Computed values

Task: estimate the BLYP result for Zr substituting for Ta in Ta2O5 (Pbam) (1 in 8) (remark: doubtful).
Answer: total spin magnetic moment of the cell 0.000 μ_B and largest local magnetic moment (spin contribution) 0.000 μ_B

Task: estimate the TPSS result for Si substituting for P in BaSnP2O8 (C2/m) (25% Si).
Answer: total spin magnetic moment of the cell 1 μ_B and largest local magnetic moment (spin contribution) 0.510 μ_B

Task: estimate the PBEsol result for Sb substituting for Te in MgZn3S3Te (P3m1) (1 in 4) (remark: doubtful: the moment doesn't fit the electron count, so bands are partly filled on this k-mesh).
Answer: total spin magnetic moment of the cell 0.556 μ_B and largest local magnetic moment (spin contribution) 0.088 μ_B

Task: estimate the r2SCAN result for an O dopant on a F site (O$_\text{F}$) in potassium hexafluoroplatinate(IV) (K$_2$PtF$_6$) (P$\bar{3}$m1, No. 164) (x_O = 16.7%).
Answer: total spin magnetic moment of the cell 1 μ_B and largest local magnetic moment (spin contribution) 0.639 μ_B

Task: estimate the PBE+D3(BJ) result for a Br dopant on a Se site (Br$_\text{Se}$) in ordered MoSe$_{0.5}$Te$_{1.5}$ (P3m1, No. 156) (site fraction 1/4) (remark: doubtful).
Answer: total spin magnetic moment of the cell 0.275 μ_B and largest local magnetic moment (spin contribution) 0.073 μ_B

Q: What does HSE06 give for neutral interstitial La (La$_\text{i}$) in A-lanthanum(III) oxide (supercell size: 30 atoms) (remark: doubtful)?
A: The total spin magnetic moment of the cell is 0.000 μ_B and the largest local magnetic moment (spin contribution) is 0.000 μ_B.

Q: What does r2SCAN give for a Te dopant on a Cl site (Te$_\text{Cl}$) in thallous chloride (TlCl) (Cmcm, No. 63) (site fraction 1/12)?
A: The total spin magnetic moment of the cell is 0.996 μ_B and the largest local magnetic moment (spin contribution) is 0.350 μ_B.

Task: estimate the PBEsol result for F substituting for O in MgO (Fm-3m) (6.25% F) (remark: doubtful).
Answer: total spin magnetic moment of the cell 0.334 μ_B and largest local magnetic moment (spin contribution) 0.006 μ_B

Q: What does PBEsol give for a neutral vacancy on the Ga sublattice (V$_\text{Ga}$) (site 2 of 5) in Ga$_5$AlN$_6$ (Cm, No. 8) (supercell size: 36 atoms) (remark: doubtful)?
A: The total spin magnetic moment of the cell is 2.999 μ_B.

Task: estimate the PBEsol result for a neutral vacancy on the Co sublattice (V$_\text{Co}$) in O3-sodium cobalt oxide (R$\bar{3}$m, No. 166) (supercell size: 28 atoms).
Answer: total spin magnetic moment of the cell 3 μ_B and largest local magnetic moment (spin contribution) 0.349 μ_B

Q: What does optB88-vdW give for a neutral vacancy on the Cu sublattice (V$_\text{Cu}$) (site 2 of 2) in Cu$_2$GaAlS$_4$ (I$\bar{4}$, No. 82) (32-atom simulation cell, +2.25% equibiaxial strain parallel to (001)) (remark: doubtful: the moment doesn't fit the electron count, so bands are partly filled on this k-mesh)?
A: The total spin magnetic moment of the cell is 0.686 μ_B and the largest local magnetic moment (spin contribution) is 0.064 μ_B.

Task: estimate the PBE result for a neutral vacancy on the C sublattice (V$_\text{C}$) (next to 1 Ga and 3 Nb) in GaNbC$_2$ (P6$_3$mc, No. 186) (supercell size: 32 atoms) (remark: doubtful).
Answer: total spin magnetic moment of the cell 0.375 μ_B and largest local magnetic moment (spin contribution) 0.052 μ_B